Simulation summary

crystal; space group; case; theory; calculated Eg [eV]; lab value
copper tin sulfide CuSnS₃; P2₁/m, no. 11; -; DFT-HSE06; 0.0; -
Mg5Hf3; P4/mmm; (110) surface, 4.4 Å film; DFT-r2SCAN; 0.0; -
ordered Hf₀.₅Zr₁.₅Au(110) surface; P4mm, no. 99; film 6.9 angstroms in thickness; DFT (LDA); 0.0; -
ordered Sc₀.₆Ga₀.₄N(010) surface; Immm, no. 71; film 6.7 angstroms in thickness; DFT-HSE06; 2.0; -
CdMgSn₂Pb₂Se₆; C2, no. 5; -; DFT-HSE06; 0.7; -
ordered TaSe₁.₂₅S₀.₇₅; Cm, no. 8; -; r²SCAN+D3(BJ); 0.0; -
intermetallic PdAu₄Ag₃(100) surface; I4/mmm, no. 139; film 4.0 angstroms in thickness; DFT-HSE06; 0.0; -
aluminum telluride Al₂Te₃; Cc, no. 9; (010) facet, film 19.0 angstroms in thickness; DFT (LDA); 1.0; bulk Al2Te3 (phase not stated): band gap 2.5 eV
Ga₂Al₂N₂PSb; Amm2, no. 38; -; DFT-HSE06; 0.0; -
intermetallic HfPd₃; -; (0001)-cut slab, thickness of about 12 Å, with substitution of the outermost Pd by Ag; DFT-HSE06; 0.0; -
scandium manganese germanide Sc₂Mn₃Ge; P6₃/mmc, no. 194; (10-10) facet, film 4.2 angstroms in thickness; PBEsol+DMFT; 0.0; -
CeSbTe(001) surface; P4/nmm, no. 129; film 9.0 angstroms in thickness; PBEsol+SOC; 0.0; -